Calculated properties

Task: estimate the TM result for Fe₃Mn (space group P6₃/mmc) (remark: doubtful: it includes the strain energy of another functional's geometry).
Answer: E_form 0.34 eV per atom

Q: What does HSE06 give for Sr2RuRhSi2 (space group P-4m2) (remark: doubtful: it relaxed to a cell whose proportions differ from the given one's by over 8%)?
A: The E_form is -0.81 eV per atom.

Task: estimate the SCAN+rVV10 result for B-tantalum pentoxide (remark: doubtful: it includes the strain energy of another functional's geometry).
Answer: E_form -3.13 eV per atom
Experiment gives Ta2O5 (phase not stated) a formation enthalpy of -489 kcal/mol, or -3.029 eV/atom (298 K).

Q: What does r²SCAN give for FeO₆RuSr (space group P312)?
A: The E_form is -1.68 eV per atom.

Task: estimate the LDA result for MoPd₂ (space group Cmcm) (remark: doubtful: it includes the strain energy of another functional's geometry).
Answer: E_form -0.13 eV per atom

Q: What does HSE06 give for Ge₂Mg₃ (space group P4₃2₁2) (remark: doubtful: it includes the strain energy of another functional's geometry)?
A: The E_form is -0.13 eV per atom.

Task: estimate the PBEsol result for Hf2ZnIn (space group P4/mmm).
Answer: E_form -0.20 eV per atom

Q: What does optPBE-vdW give for Ag₅In₂Sn₂ (space group P1̄) (remark: doubtful: it includes the strain energy of another functional's geometry)?
A: The E_form is 0.07 eV per atom.

Task: estimate the r2SCAN+D3(BJ) result for MoSe₈TaW₂ (space group Pmm2).
Answer: E_form -0.72 eV per atom

Q: What does SCAN give for 2H-MoSSe (space group P6₃mc) (remark: doubtful: it includes the strain energy of another functional's geometry)?
A: The E_form is -0.82 eV per atom.

Task: estimate the PET-OMat-S (machine-learned potential) result for Y2LuScS6 (space group C2/m).
Answer: E_form -2.04 eV per atom

Q: What does PET-MAD-S 1.6 (machine-learned potential) give for MgCdHg4Zn2Te8 (space group Cm)?
A: The E_form is -0.44 eV per atom.

Task: estimate the PBEsol result for Sc3RuGa2Al2Zn (space group Amm2).
Answer: E_form -0.60 eV per atom

Task: estimate the rMS-RPBEl result for BaMo₃Te₃ (space group P6₃/m) (remark: doubtful: it includes the strain energy of another functional's geometry).
Answer: E_form -0.62 eV per atom

Task: estimate the LDA result for HfNb₂S₈Ta (space group C2/m) (remark: doubtful: it includes the strain energy of another functional's geometry).
Answer: E_form -1.30 eV per atom

Task: estimate the vdW-DF-cx result for γ-tungsten trioxide (remark: doubtful: it includes the strain energy of another functional's geometry).
Answer: E_form -2.28 eV per atom
In the lab, it shows a formation enthalpy of -840 kJ/mol (yellow, 298 K).

Q: What does WC give for Au₃Cu₂ (space group I4/mmm) (remark: doubtful: it includes the strain energy of another functional's geometry)?
A: The E_form is -0.04 eV per atom.

Q: What does r2SCAN+D3(BJ) give for ClI₂Rh (space group C2/m)?
A: The E_form is -0.71 eV per atom.

Task: estimate the PBEsol result for PtSi₂Zr (space group Cmcm).
Answer: E_form -0.91 eV per atom

Q: What does r²SCAN give for Cr₂MnO₈Ti (space group Cm)?
A: The E_form is -2.34 eV per atom.

Task: estimate the AM05 result for Ti6NbMoCo4 (space group I4/mmm).
Answer: E_form -0.27 eV per atom

Q: What does TM give for RhPt2 (space group I41/amd) (remark: doubtful: it includes the strain energy of another functional's geometry)?
A: The E_form is -0.01 eV per atom.

Task: estimate the PET-MAD-S 1.6 (machine-learned potential) result for Au₃Cu (space group R3̄m).
Answer: E_form 0.00 eV per atom
Experiment gives Au3Cu (phase not stated) a formation enthalpy of -16.1 kJ/mol (298 K).

Task: estimate the PBEsol result for Cd₅Ge₂La₈Mg (space group I4/mmm).
Answer: E_form -0.40 eV per atom

Q: What does r²SCAN give for Ca₂FH₃ (space group Pmc2₁)?
A: The E_form is -1.54 eV per atom.

Q: What does PBEsol give for Br₂Cl₂Cs₂Pt (space group Pmm2)?
A: The E_form is -1.36 eV per atom.

Q: What does MACE-MPA-0 (machine-learned potential) give for SrZn₃ (space group R3̄m)?
A: The E_form is -0.22 eV per atom.

Task: estimate the vdW-DF2 result for InPSZn (space group R3m) (remark: doubtful: it includes the strain energy of another functional's geometry).
Answer: E_form -0.51 eV per atom

Task: estimate the PBEsol+D3(BJ) result for Cs2SrGe2Se4 (space group C2/m) (remark: doubtful: it includes the strain energy of another functional's geometry).
Answer: E_form -1.15 eV per atom

Q: What does r²SCAN give for Cu₂MgSe₄Si (space group I4̄2m)?
A: The E_form is -0.65 eV per atom.

Q: What does PBEsol give for AsIrTe (space group P2₁/c)?
A: The E_form is -0.43 eV per atom.

Q: What does vdW-DF3-opt1 give for Al₂LaY (space group P4/mmm) (remark: doubtful: it includes the strain energy of another functional's geometry)?
A: The E_form is -0.42 eV per atom.